Computed values

Task: estimate the RPBE ΔSCF on r2SCAN+rVV10 geometries result for a C atom (bonded to 2 N, and to Mo of the surface) of intact adsorbed 1,3-dimethylimidazol-2-ylidene on O-covered Mo(110) (0.50 ML, threefold sites, 2×1) (coverage 0.89 per nm²) (remark: its lab check passed, but had no case like this).
Answer: binding energy Eb of the carbon 1s level with respect to the Fermi energy after calibration to one experimental line 285.54 eV

Q: What does PBEsol ΔSCF on r2SCAN+rVV10 geometries give for a C atom (in C8H13HfO; bonded to 3 C and Hf) of the adsorbed product of the step O-H* + Hf(MeCp)2Me(OMe) → O-Hf(MeCp)Me(OMe)* + MeCpH on hydroxylated (1̄11) surface of monoclinic HfO₂ with 2.3 terminal and 2.3 bridging OH groups per nm² (coverage 0.76 per nm²) (remark: its lab check passed, but had no case like this; the product may have lower forms)?
A: The C 1s BE (vs. E_vac of the adsorbate-free surface, one-point calibration to experiment) is 289.89 eV.